1. clean Mo(110) surface, reaction Mo(cht)(CO)3 → Mo(cht)(CO)2* + CO* (Mo(cht)(CO)3 = tricarbonyl(cycloheptatriene)molybdenum) at a full inhibitor layer of butanal (bound by butanal → C4H7O* + ½ H2; 5.9 per nm²), 1.54 nm² slab cell, gas phase at 10 Pa: transition-state theory on optB88-vdW//r2SCAN+rVV10 (remark: not checked against measurements; from a constrained structure, not a true saddle; with estimated vibrations) log10 of the rate constant of the reaction from the adsorbed state in s⁻¹ (250 °C) -34.1
2. clean Ru(0001) surface, reaction CoCp(CO)2 → Co(C5H5)(CO)* + CO* (CoCp(CO)2 = dicarbonyl(cyclopentadienyl)cobalt) at a full inhibitor layer of (dimethylamino)trimethylsilane (bound by SiMe3(NMe2) → SiC5H14N* + ½ H2; 1.9 per nm²), 1.57 nm² slab cell, gas phase at 10 Pa: transition-state theory on rev-vdW-DF2//r2SCAN+rVV10 (remark: not checked against measurements; from a constrained structure, not a true saddle; the inhibitors move aside, over an unknown barrier; the top may be a constrained point on the way into the layer; with estimated vibrations) log10 of the rate constant of the reaction from the adsorbed state in s⁻¹ (250 °C) 2.3
3. clean (100)-oriented TiN surface, reaction [C4H7O]* + MoF6 → F* + [C4H7O]MoF5* at a full inhibitor layer of butanal (bound by butanal → C4H7O* + ½ H2; 5.6 per nm²), less one molecule per cell,, 1.78 nm² slab cell, gas phase at 10 Pa: transition-state theory on optB88-vdW//r2SCAN+rVV10 (remark: not checked against measurements; a lower path may exist; from a constrained structure, not a true saddle; the top may be a constrained point on the way into the layer; with estimated vibrations) log10 of the rate constant of the reaction from the adsorbed state in s⁻¹ (400 °C) -0.1
4. a-Al2O3 with an OH site density of 7.2 sites/nm², reaction O-[C3H9Si]* + Mo(MeCp)(CO)2(NO) → O-Mo(CO)2(NO)* + [C3H9Si]MeCp (Mo(MeCp)(CO)2(NO) = dicarbonyl(methylcyclopentadienyl)(nitrosyl)molybdenum) at a full inhibitor layer of (dimethylamino)trimethylsilane (bound by SiMe3(NMe2) + H* → SiC3H9* + C2H7N; 2.7 per nm²), less one molecule per cell,, 1.11 nm² slab cell, gas phase at 10 Pa: transition-state theory on rev-vdW-DF2//r2SCAN+rVV10 (remark: not checked against measurements; one patch of a glass that a learned potential made; the slab has a lower form; with estimated vibrations) log10 of the rate constant of the reaction from the adsorbed state in s⁻¹ (250 °C) -17.8
5. clean W(110) surface, reaction [C4H9N]H* + HfCp(NMe2)3 → [C4H9N]Hf(C5H5)(NMe2)2* + HNMe2 (HfCp(NMe2)3 = (cyclopentadienyl)tris(dimethylamido)hafnium) at a full inhibitor layer of butylamine (bound by BuNH2 → C4H10N* + ½ H2; 6.1 per nm²), 1.48 nm² slab cell, gas phase at 10 Pa: transition-state theory on rev-vdW-DF2//r2SCAN+rVV10 (remark: not checked against measurements; from a constrained structure, not a true saddle; with estimated vibrations) log10 of the rate constant of the reaction from the adsorbed state in s⁻¹ (250 °C) -113.2
6. Cu2O(100) with 5.6 bridging OH/nm² (model of native copper oxide), reaction butanal → C4H7O* + H* (by C-H scission), 1.43 nm² slab cell, gas phase at 10 Pa: transition-state theory on rev-vdW-DF2//r2SCAN+rVV10 (remark: this method missed its lab check on sticking probabilities; with estimated vibrations) log10 of the rate constant of the reaction from the adsorbed state in s⁻¹ (250 °C) -2.2
7. amorphous Si3N4 with 4.3 NH2 and 4.3 NH per nm², reaction N-H* + Ru(C6H6)(chd) → N-Ru(chd)(C6H6·H)* (Ru(C6H6)(chd) = (benzene)(1,3-cyclohexadiene)ruthenium), 1.16 nm² cell, gas at 10 Pa: transition-state theory on HSE06-D3(BJ)//r2SCAN+rVV10 (remark: r2SCAN+rVV10 missed its lab check on sticking probabilities; a lower path may exist; its edge-sharing tetrahedra may be unusually reactive; one patch of a glass that a learned potential made; the slab has a lower form; with estimated vibrations) log10 of the rate constant of the reaction from the adsorbed state in s⁻¹ (250 °C) -4.9
8. a-SiO2 with an OH site density of 4.1 sites/nm², reaction O-[C4H12NSi]* + MoF6 → O-MoF5* + [C4H12NSi]F at a full inhibitor layer of bis(dimethylamino)dimethylsilane (bound by SiMe2(NMe2)2 + H* → SiC4H12N* + C2H7N; 2.1 per nm²), less one molecule per cell,, 1.45 nm² slab cell, gas phase at 10 Pa: transition-state theory on rev-vdW-DF2//r2SCAN+rVV10 (remark: not checked against measurements; its electronic state is in doubt; one patch of a glass that a learned potential made; the reference layer relaxed to a lower form; the slab has a lower form; with estimated vibrations) log10 of the rate constant of the reaction from the adsorbed state in s⁻¹ (400 °C) -3.3
9. amorphous HfO2 with 6.7 OH per nm², reaction SiMe2(tBu)(NMe2) → SiMe2(tBu)* + NMe2* (with further changes of bonds; SiMe2(tBu)(NMe2) = (tert-butyl)(dimethylamino)dimethylsilane), 1.19 nm² cell, gas at 10 Pa: transition-state theory on optB88-vdW//r2SCAN+rVV10 (remark: r2SCAN+rVV10 missed its lab check on sticking probabilities; a lower path may exist; one patch of a glass that a learned potential made; with estimated vibrations) log10 of the rate constant of the reaction from the adsorbed state in s⁻¹ (250 °C) -9.5
10. clean Cu(111) surface, reaction HfCl4 → HfCl3* + Cl* at a full inhibitor layer of butylphosphonic acid (bound by BuPO3H2 → PC4H10O3* + ½ H2; 5.4 per nm²), 1.48 nm² slab cell, gas phase at 10 Pa: transition-state theory on optB88-vdW//r2SCAN+rVV10 (remark: not checked against measurements; from a constrained structure, not a true saddle; the inhibitors move aside, over an unknown barrier; the top may be a constrained point on the way into the layer; with estimated vibrations) log10 of the rate constant of the reaction from the adsorbed state in s⁻¹ (250 °C) -19.7
11. disordered RuO2 on Ru(0001) with an OH density of 3.8 nm⁻² (ruthenium native-oxide model), reaction HfCl4 → HfCl3* + Cl* at a full inhibitor layer of (dimethylamino)trimethylsilane (bound by SiMe3(NMe2) + H* → SiC3H9* + C2H7N; 2.5 per nm²), less one molecule per cell,, 1.57 nm² slab cell, gas phase at 10 Pa: transition-state theory on rev-vdW-DF2//r2SCAN+rVV10 (remark: not checked against measurements; its electronic state is in doubt; one patch of a glass that a learned potential made; with estimated vibrations) log10 of the rate constant of the reaction from the adsorbed state in s⁻¹ (250 °C) -1.6
12. a-TiO2 with an OH site density of 4.1 sites/nm², reaction [C6H5N]H* + Ti(NMe2)4 → [C6H5N]Ti(NMe2)3* + HNMe2 (Ti(NMe2)4 = tetrakis(dimethylamido)titanium) at a full inhibitor layer of aniline (bound by aniline + OH* → C6H6N* + H2O; 2.7 per nm²), 1.46 nm² slab cell, gas phase at 10 Pa: transition-state theory on rev-vdW-DF2//r2SCAN+rVV10 (remark: not checked against measurements; one patch of a glass that a learned potential made; with estimated vibrations) log10 of the rate constant of the reaction from the adsorbed state in s⁻¹ (250 °C) -2.5
13. w-CoO(0001) with a bridging OH density of 5.7 × 10¹⁴ cm⁻² (Co native oxide model), reaction aniline → NHPh* + H* (by N-H scission), 1.40 nm² slab cell, gas phase at 10 Pa: transition-state theory on rev-vdW-DF2//r2SCAN+rVV10 (remark: this method missed its lab check on sticking probabilities; a lower path may exist; includes a rearrangement of the surface; this method nearly closes the oxide's gap; with estimated vibrations) log10 of the rate constant of the reaction from the adsorbed state in s⁻¹ (250 °C) 4.8
14. 2×1-reconstructed Si(100) with both atoms of each dimer terminated by one Cl apiece, reaction Cl* + MoO2Cl2 → MoO2Cl3* (bound by one of its O in the place of that Cl), 1.18 nm² slab cell, gas phase at 10 Pa: transition-state theory on optB88-vdW//r2SCAN+rVV10 (remark: r2SCAN+rVV10 missed its lab check on sticking probabilities; with estimated vibrations) log10 of the rate constant of the reaction from the adsorbed state in s⁻¹ (250 °C) 6.3